First-principles data

Task: estimate the r2SCAN result for Nb3Mo3AgAl (R3).
Answer: lattice constant a 7.214 Å and unit-cell parameter c 8.796 Å

Task: estimate the HSE06 result for MnTiF6 (Fm-3m).
Answer: lattice constant a 7.953 Å

Q: What does r2SCAN give for Zr substituting for Y (6-fold site) in Y5In3 (C2/c) (1 in 20)?
A: The lattice constant a is 13.63 Å, the b is 12.23 Å, the unit-cell parameter c is 6.004 Å, the mean distance between the dopant and its 6 nearest neighbours is 3.040 Å and the change in average atomic volume is -1.223 %.

Task: estimate the r2SCAN result for Cu3PS2Se2 (Fmm2).
Answer: lattice constant a 7.484 Å, b 7.610 Å, unit-cell parameter c 10.51 Å, volumetric mass density 4.922 g/cc, nearest-neighbor distance averaged over all atoms 2.212 Å and avg. distance from P to its 4 NNs 2.182 Å

Task: estimate the r2SCAN result for a S_Se center in Y8SiTe3Se3 (R-3m) (sublattice concentration 1/6).
Answer: lattice constant a 8.274 Å, unit-cell parameter c 20.96 Å, mean distance between the dopant and its 6 nearest neighbours 2.758 Å and change in average atomic volume -0.869 %

Q: What does HSE06 give for In3Ga2P2As3 (Cm)?
A: The lattice constant a is 13.72 Å, the b is 4.127 Å, the unit-cell parameter c is 10.14 Å, the volumetric mass density is 5.113 g/cc, the nearest-neighbor distance averaged over all atoms is 2.482 Å and the lattice parameter β (conventional cell) is 119.3 °.

Q: What does HSE06+D3 give for In2SeS (Pmn21)?
A: The lattice constant a is 3.948 Å, the b is 16.93 Å, the unit-cell parameter c is 6.837 Å, the volumetric mass density is 4.951 g/cc, the nearest-neighbor distance averaged over all atoms is 2.550 Å and the average layer-to-layer distance is 8.467 Å.

Q: What does r2SCAN give for a Sb_Si center (site 3 of 3) in Ti3Ta3Si4 (C2) (sublattice concentration 1/12)?
A: The lattice constant a is 9.475 Å, the b is 9.521 Å, the unit-cell parameter c is 3.468 Å, the mean distance between the dopant and its 9 nearest neighbours is 2.707 Å and the change in average atomic volume is 2.175 %.